First-principles data

We ran Boltzmann transport at a constant relaxation time (r2SCAN's bands fitted to HSE06's, with spin-orbit coupling) on AgCuHgGeTe4 (space group I-4, tetragonal) (temperature: 300, bands: hse06, doping: 20) and found that its Seebeck coefficient with 10²⁰ holes per cm³ at 300 K from the bands alone is 83 μV/K, its conductivity mass with 10²⁰ holes per cm³ at 300 K is 0.47 mₑ, its complexity factor with 10²⁰ holes per cm³ at 300 K is 1.5, its peak power factor with holes at 300 K for 10 fs is 4.5 μW/(cm K²), its peak power factor with holes at 300 K for 10 fs along the best axis is 4.9 μW/(cm K²) and its ratio of the best axis's peak power factor with holes at 300 K to the worst axis's at that doping is 1.1.
When MgZnSc3SbS8 (space group R3m) (temperature: 300, bands: hse06, doping: 20) is calculated with Boltzmann transport at a constant relaxation time (r2SCAN's bands fitted to HSE06's, without spin-orbit coupling), the Seebeck coefficient with 10²⁰ holes per cm³ at 300 K from the bands alone is 225 μV/K, the conductivity mass with 10²⁰ holes per cm³ at 300 K is 0.72 mₑ, the complexity factor with 10²⁰ holes per cm³ at 300 K is 6.6, the peak power factor with holes at 300 K for 10 fs is 21.4 μW/(cm K²), the peak power factor with holes at 300 K for 10 fs along the best axis is 45.5 μW/(cm K²) and the ratio of the best axis's peak power factor with holes at 300 K to the worst axis's at that doping is 4.8.